Calculated properties

- amorphous mixed oxide of indium, gallium and zinc in the atomic proportions 2:1:1, O atom (neighbours Ga at 1.97 Å (which has 5 O), Zn at 1.97 Å (4 O), In at 2.06 Å (4 O), In at 2.51 Å (4 O); 2.74 Å from the defect) at an O vacancy holding one H (charge +1; as H on metal; the missing O was bonded to 3 In and 1 Zn; nearest metals Zn at 1.9 Å, In at 2.1 Å, In at 2.5 Å, In at 2.6 Å and Zn at 3.5 Å): r2SCAN (remark: not checked against measurements; a learned potential made the glass; without the cell's charged background, about 0.2 eV higher per unit of positive charge; with the core hole its sign may differ) initial-state O 1s core-level binding energy shift relative to the O average in the defect-free film 0.33 eV, change in the atom's initial-state O 1s binding energy on introducing the defect 0.45 eV
- amorphous InGaZnO4 quenched at 3 K/ps, O atom (bonded to 2 Ga and 1 Zn; 2.84 Å from the defect) at an O vacancy holding one H (charge -1; as H on metal; the missing O was bonded to 1 In, 1 Ga and 2 Zn; nearest metals Ga at 1.7 Å, Zn at 1.9 Å, In at 2.4 Å, Zn at 2.5 Å and Ga at 3.5 Å): r2SCAN (remark: not checked against measurements; a learned potential made the glass; it may ionize in a larger cell; metals trap two of the electrons, and in HSE06 such forms are almost never as stable as charge +1; without the cell's charged background, about 0.2 eV higher per unit of positive charge; with the core hole its sign may differ) initial-state O 1s core-level binding energy shift relative to the O average in the defect-free film -0.01 eV, change in the atom's initial-state O 1s binding energy on introducing the defect -0.18 eV
- amorphous In-Ga-Zn oxide (In:Ga:Zn = 10:1:1), O atom (bonded to 4 In; 3.75 Å from the defect) at an O vacancy (charge +2; the missing O was bonded to 4 In; nearest metals In at 2.2 Å, In at 2.5 Å, In at 2.6 Å, In at 2.6 Å and In at 3.7 Å): r2SCAN (remark: not checked against measurements; a learned potential made the glass; without the cell's charged background, about 0.2 eV higher per unit of positive charge; with the core hole its sign may differ) initial-state O 1s core-level binding energy shift relative to the O average in the defect-free film 0.21 eV, change in the atom's initial-state O 1s binding energy on introducing the defect 0.08 eV
- amorphous oxide of In and Ga in the atomic ratio 2:1, O atom (bonded to 3 In and 1 Ga; 2.47 Å from the defect) at an O vacancy holding one H (charge -1; as H on metal; the missing O was bonded to 2 In and 1 Ga; nearest metals In at 1.4 Å, In at 1.9 Å, Ga at 2.2 Å, In at 3.4 Å and In at 3.4 Å): r2SCAN (remark: not checked against measurements; a learned potential made the glass; metals trap two of the electrons, and in HSE06 such forms are almost never as stable as charge +1; without the cell's charged background, about 0.2 eV higher per unit of positive charge; with the core hole its sign may differ) initial-state O 1s core-level binding energy shift relative to the O average in the defect-free film 0.29 eV, change in the atom's initial-state O 1s binding energy on introducing the defect 0.19 eV